Calculated properties

An O atom (bonded to 2 In, 1 Ga and 1 Zn; 2.88 Å from the defect) at an O vacancy (charge 0; the missing O was bonded to 2 In and 1 Ga; nearest metals Ga at 1.6 Å, In at 1.8 Å, In at 2.4 Å, Ga at 3.3 Å and Zn at 3.4 Å) in amorphous phase of InGaZnO4 (3 K/ps quench) was studied in r2SCAN (remark: not checked against measurements; a learned potential made the glass; with the core hole its sign may differ), where its initial-state contribution to the O 1s binding energy shift from the average over O atoms in the defect-free film equals 0.18 eV and its initial-state O 1s core-level binding energy shift relative to the same atom in the defect-free structure equals 0.00 eV.
An O atom (bonded to 3 Ga and 1 Zn; 2.14 Å from the defect) at an O vacancy holding two H (charge 0; as two H on metals; the missing O was bonded to 3 Ga; nearest metals Ga at 1.6 Å, Ga at 2.0 Å, Ga at 2.1 Å, Ga at 3.5 Å and Ga at 3.5 Å) in a-Ga-Zn-O (cation ratio Ga:Zn = 5:1) was studied in r2SCAN (remark: not checked against measurements; a learned potential made the glass; with the core hole its sign may differ), where its initial-state contribution to the O 1s binding energy shift from the average over O atoms in the defect-free film equals 0.23 eV and its initial-state O 1s core-level binding energy shift relative to the same atom in the defect-free structure equals 0.34 eV.
An O atom (of a hydroxyl; neighbours Zn at 1.99 Å (which has 5 O), Ga at 2.07 Å (5 O), In at 2.24 Å (6 O); H at 1.025 Å; 1.03 Å from the defect) at interstitial H (charge +1; as a hydroxyl; nearest metals Zn at 2.3 Å, In at 2.6 Å, Ga at 2.7 Å, In at 2.7 Å and In at 2.9 Å) in amorphous InGaZnO_x (In/Ga/Zn molar ratio 4/1/1) was studied in r2SCAN (remark: not checked against measurements; a learned potential made the glass; includes a lasting rearrangement of the glass; without the cell's charged background, about 0.2 eV higher per unit of positive charge; with the core hole its sign may differ), where its initial-state contribution to the O 1s binding energy shift from the average over O atoms in the defect-free film equals 0.46 eV and its initial-state O 1s core-level binding energy shift relative to the same atom in the defect-free structure equals 0.79 eV.
An O atom (bonded to 2 Ga and 1 Zn; 2.95 Å from the defect) at an O vacancy (charge +2; the missing O was bonded to 1 In, 1 Ga and 1 Zn; nearest metals In at 2.2 Å, Ga at 2.5 Å, Zn at 2.7 Å, Zn at 3.0 Å and Ga at 3.8 Å) in amorphous InGaZnO_x (In/Ga/Zn molar ratio 1/3/2) was studied in r2SCAN (remark: not checked against measurements; a learned potential made the glass; includes a lasting rearrangement of the glass; without the cell's charged background, about 0.2 eV higher per unit of positive charge; with the core hole its sign may differ), where its initial-state contribution to the O 1s binding energy shift from the average over O atoms in the defect-free film equals 0.08 eV and its initial-state O 1s core-level binding energy shift relative to the same atom in the defect-free structure equals 0.17 eV.
An O atom (bonded to 1 In and 3 Zn; 2.51 Å from the defect) at an O vacancy holding one H (charge -1; as H on metal; the missing O was bonded to 2 In and 2 Zn; nearest metals In at 1.6 Å, In at 1.9 Å, In at 2.5 Å, Zn at 2.5 Å and Zn at 2.8 Å) in amorphous In-Ga-Zn oxide (In:Ga:Zn = 5:1:6) was studied in r2SCAN (remark: not checked against measurements; a learned potential made the glass; it may ionize in a larger cell; metals trap two of the electrons, and in HSE06 such forms are almost never as stable as charge +1; includes a lasting rearrangement of the glass; without the cell's charged background, about 0.2 eV higher per unit of positive charge; with the core hole its sign may differ), where its initial-state contribution to the O 1s binding energy shift from the average over O atoms in the defect-free film equals -0.29 eV and its initial-state O 1s core-level binding energy shift relative to the same atom in the defect-free structure equals -0.02 eV.
Within r2SCAN, an O atom (bonded to 1 In, 1 Ga and 1 Zn; 3.95 Å from the defect) at an O vacancy (charge 0; the missing O was bonded to 3 In and 1 Zn; nearest metals Zn at 1.8 Å, In at 2.1 Å, In at 2.6 Å, In at 2.7 Å and Ga at 3.1 Å) in amorphous InGaZnO_x (In/Ga/Zn molar ratio 4/2/3) (remark: not checked against measurements; a learned potential made the glass; with the core hole its sign may differ) is found to have an initial-state contribution to the O 1s binding energy shift from the average over O atoms in the defect-free film of -0.27 eV and an initial-state O 1s core-level binding energy shift relative to the same atom in the defect-free structure of 0.06 eV.
Within r2SCAN, an O atom (bonded to 1 In and 3 Zn; 3.74 Å from the defect) at an O vacancy holding two H (charge 0; as two H on metals; the missing O was bonded to 1 In and 3 Zn; nearest metals Zn at 1.8 Å, In at 2.1 Å, Zn at 2.1 Å, Zn at 2.6 Å and Zn at 3.5 Å) in amorphous InGaZnO_x (In/Ga/Zn molar ratio 1/1/2) (remark: not checked against measurements; a learned potential made the glass; with the core hole its sign may differ) is found to have an initial-state contribution to the O 1s binding energy shift from the average over O atoms in the defect-free film of 0.16 eV and an initial-state O 1s core-level binding energy shift relative to the same atom in the defect-free structure of 0.14 eV.
Within r2SCAN, an O atom (bonded to 1 In and 2 Zn; 3.71 Å from the defect) at interstitial H (charge +1; as a hydroxyl; nearest metals Ga at 2.4 Å, Zn at 2.6 Å, Zn at 2.7 Å, Zn at 2.8 Å and Ga at 3.2 Å) in amorphous InGaZnO_x (In/Ga/Zn molar ratio 1/3/6) (remark: not checked against measurements; a learned potential made the glass; without the cell's charged background, about 0.2 eV higher per unit of positive charge; with the core hole its sign may differ) is found to have an initial-state contribution to the O 1s binding energy shift from the average over O atoms in the defect-free film of -0.30 eV and an initial-state O 1s core-level binding energy shift relative to the same atom in the defect-free structure of -0.03 eV.
Within r2SCAN, an O atom (bonded to 2 In and 2 Zn; 2.82 Å from the defect) at an O vacancy (charge +2; the missing O was bonded to 1 In and 2 Ga; nearest metals Ga at 2.0 Å, In at 2.1 Å, Ga at 2.3 Å, Zn at 2.7 Å and In at 3.4 Å) in amorphous InGaZnO_x (In/Ga/Zn molar ratio 3/1/1) (remark: not checked against measurements; a learned potential made the glass; without the cell's charged background, about 0.2 eV higher per unit of positive charge; with the core hole its sign may differ) is found to have an initial-state contribution to the O 1s binding energy shift from the average over O atoms in the defect-free film of 0.65 eV and an initial-state O 1s core-level binding energy shift relative to the same atom in the defect-free structure of 0.11 eV.
Within r2SCAN, an O atom (bonded to 3 In and 1 Ga; 3.35 Å from the defect) at an O vacancy (charge +2; the missing O was bonded to 3 In and 1 Zn; nearest metals In at 2.4 Å, In at 2.4 Å, In at 2.4 Å, Zn at 2.9 Å and In at 3.2 Å) in amorphous InGaZnO_x (In/Ga/Zn molar ratio 3/1/2) (remark: not checked against measurements; a learned potential made the glass; without the cell's charged background, about 0.2 eV higher per unit of positive charge; with the core hole its sign may differ) is found to have an initial-state contribution to the O 1s binding energy shift from the average over O atoms in the defect-free film of 0.56 eV and an initial-state O 1s core-level binding energy shift relative to the same atom in the defect-free structure of 0.10 eV.
Within r2SCAN, an O atom (bonded to 1 Ga and 3 Zn; to 1 Ga and 2 Zn without the defect; 2.76 Å from the defect) at an O vacancy holding two H (charge +2; as one H on metal and a hydroxyl; the missing O was bonded to 2 Ga and 1 Zn; nearest metals Ga at 1.8 Å, Zn at 1.9 Å, Ga at 2.0 Å, Ga at 3.2 Å and Ga at 3.4 Å) in amorphous InGaZnO_x (In/Ga/Zn molar ratio 1/1/4) (remark: not checked against measurements; a learned potential made the glass; without the cell's charged background, about 0.2 eV higher per unit of positive charge; with the core hole its sign may differ) is found to have an initial-state contribution to the O 1s binding energy shift from the average over O atoms in the defect-free film of 0.36 eV and an initial-state O 1s core-level binding energy shift relative to the same atom in the defect-free structure of 0.62 eV.
An O atom (bonded to 2 In and 2 Zn; 2.95 Å from the defect) at interstitial H (charge -1; as a hydroxyl; nearest metals Zn at 2.4 Å, In at 2.4 Å, In at 2.8 Å, Zn at 3.0 Å and In at 3.0 Å) in a-In-Zn-O (cation ratio In:Zn = 1:2) was studied in r2SCAN (remark: not checked against measurements; a learned potential made the glass; it may ionize in a larger cell; metals trap two of the electrons, and in HSE06 such forms are almost never as stable as charge +1; without the cell's charged background, about 0.2 eV higher per unit of positive charge; with the core hole its sign may differ), where its initial-state contribution to the O 1s binding energy shift from the average over O atoms in the defect-free film equals -0.01 eV and its initial-state O 1s core-level binding energy shift relative to the same atom in the defect-free structure equals -0.15 eV.